Calculated properties

B5H9 (I4mm); diffusion Monte Carlo on cohesion (with LDA's fixed nodes); DMC atomization energy per atom 3.72 eV atom⁻¹